(100) BaCaZnBi2 surface (Cmc2_1, #36), thickness t = 7.1 Å / HSE06 / ionization potential 3.7 eV
(11-20) Cd2ZnSe3 surface (P3m1, #156), thickness t = 8.4 Å / PBEsol / ionization potential 5.7 eV
(110) Cs2RbGaF6 surface (Fm-3m, #225), thickness t = 9.7 Å / r2SCAN+rVV10+SOC / ionization potential 7.3 eV
(100) GaAl2N3 surface (I-4m2, #119), thickness t = 9.4 Å / r2SCAN / ionization potential 5.8 eV
Si2Te2I (P-1, #2), isolated sheet, layer count 2 / SCAN / ionization potential 5.1 eV
(11-20) SrCaNI surface (R-3m, #166), thickness t = 5.8 Å / HISS / ionization potential 3.6 eV
(11-20) RaCa2As2 surface (P-3m1, #164), thickness t = 12.2 Å / HSE06 / ionization potential 3.9 eV
In2AlNP2 (Imm2), (010) surface, 9.8 Å film / PBEsol / ionization potential 4.5 eV
(010) Cu2CdGeSSe3 surface (Cm, #8), thickness t = 4.0 Å / r2SCAN+D3(BJ) / ionization potential 5.8 eV
(001) Na5InO4 surface (Pmmn, #59), thickness t = 10.9 Å / HSE06 / ionization potential 5.2 eV
(11-20) SrCeN2 surface (R-3m, #166), thickness t = 10.8 Å / r2SCAN+D3(BJ) / ionization potential 2.5 eV
MgCd2HgTe4, slab cut parallel to the (11-20) plane, ≈9-Å-thick layer / r2SCAN / ionization potential 5.5 eV
Pb5S3SeTe (Imm2), (100) surface, 8.5 Å film / HSE06 / ionization potential 4.5 eV
As2O3, sheet / PBEsol / ionization potential 6.1 eV
MgMn2O8, Mn-site Re (Re_Mn) in a sheet, 1 of 6 replaced / r2SCAN (remark: doubtful) / ionization potential 8.8 eV
(100) BaCuSF surface (P4/nmm, #129), thickness t = 12.1 Å / r2SCAN+D4+SOC / ionization potential 3.5 eV
(11-20) ordered In0.5Ga0.5F3 surface (R-3, #148), thickness t = 12.9 Å / HSE06 / ionization potential 11.4 eV
(100) TeO2 surface (Ima2, #46), thickness t = 10.4 Å / PBEsol (remark: doubtful: the cells may differ in a second way, such as a distortion that only some of them made, so their differences needn't come from the stated change) / ionization potential 6.7 eV
CoCl3 (C2/m, #12), isolated sheet, layer count 3 / r2SCAN+rVV10 / ionization potential 7.1 eV
(100) KCO2H surface (Cmcm, #63), thickness t = 11.7 Å / SCAN / ionization potential 7.2 eV
(010) Pb3SeTe2 surface (Pmmn, #59), thickness t = 12.7 Å / SG4 / ionization potential 4.5 eV
(101) Sr3Ga2O6 surface (I4/mmm, #139), thickness t = 7.6 Å / PBEsol / ionization potential 5.0 eV
(100) AlB2N2P surface (I-4m2, #119), thickness t = 7.4 Å / HSE06 / ionization potential 4.9 eV
Zr2N2O (I4/mmm), (101) surface, 11.3 Å film / PBEsol / ionization potential 5.0 eV